DFT results

According to HSE, the neutral point defect Ni_{In} in tetragonal NiAu2In (space group P4/mmm, #123) (32-atom simulation cell) has a density of states within about 0.4 eV of the Fermi level of 0.347 states/eV per atom.
According to HSE, the (0001) rhombohedral MgPd4Sn2 surface (space group R-3m, #166) (film thickness 7.2 Å) (remark: doubtful: it includes the strain energy of another functional's geometry) has a surface energy of 0.6 J/m².
According to vdW-DF-cx, the (10-11) hexagonal Hf2S surface (space group P6_3/mmc, #194) (film thickness 11.2 Å) has a work function of 3.8 eV.
At the rMS-RPBEl level, the point defect Se_{S} (next to 2 Nb and 1 Ta) in a sheet of HfTaNb2S8 (on 1 of 24 sublattice sites) shows a work function of 5.4 eV.
At the r²SCAN level, orthorhombic Ce2CoIr3B4C2 (space group C222, #21) shows a volume of 12 Å³ per atom.
According to r²SCAN, Ta3WRu2 (space group Imma) has a lattice constant a of 4.480 Å, a lattice constant b of 6.381 Å, a lattice constant c of 13.46 Å, a density of 16.03 g/cm³, a mean distance to the nearest neighbour of 2.735 Å and a shortest distance between two atoms of 2.730 Å.
At the PET-OMat-S (machine-learned potential) level, the point defect Nb_{Ta} in cubic LaTa4O12 (space group Im-3m, #229) (on 1 of 8 sublattice sites) shows a substitution energy of 1.3 eV.
At the GGA-PBEsol level, rhombohedral Ti7C2N5 (space group R-3m, #166) shows an elastic constant C33 of 532.7 GPa, an elastic constant C44 of 222.7 GPa and a Poisson's ratio (Hill average) of 0.215.
According to SevenNet-0 (machine-learned potential), trigonal Ba3Fe2ZnO9 (space group P-3m1, #164) has a shear modulus (Hill average) of 44.07 GPa, a Young's modulus (Hill average) of 117.5 GPa, an elastic constant C11 of 190.7 GPa, an elastic constant C12 of 87.41 GPa, an elastic constant C13 of 75.37 GPa and an elastic constant C33 of 198.7 GPa.
At the HSE level, the (11-20) rhombohedral MgHg3Te4 surface (space group R3m, #160) (film thickness 9.2 Å) shows a calculated band gap of 1.7 eV.
At the r²SCAN level, the point defect Al_{Si} in monoclinic KEuSiS4 (space group P2_1/m, #11) (on 1 of 4 sublattice sites) (remark: doubtful: it includes the strain energy of another functional's geometry) shows a substitution energy of -0.1 eV.
At the GGA-PBEsol level, tetragonal Sr2Pd5AuGa2 (space group P4mm, #99) shows a volume of 19 Å³ per atom.
At the MS1 level, NaCd2InS4 (space group I-42m) shows a hole mass (harmonic mean over directions) of 0.549 m_e.
At the HSE level, the (100) monoclinic Ba2MgB2S6 surface (space group C2/m, #12) (film thickness 9.9 Å) shows a calculated band gap of 2.8 eV.
According to LDA, the neutral point defect Ge_{i} in orthorhombic La2Al2Ge (space group Cmcm, #63) (relative to the pure elements, supercell of 30 atoms) (remark: doubtful: it includes the strain energy of another functional's geometry) has a formation energy of 1.3 eV.
According to SG4, orthorhombic Mg5Y3 (space group Cmmm, #65) has a density of states within about 0.4 eV of the Fermi level of 0.842 states/eV per atom.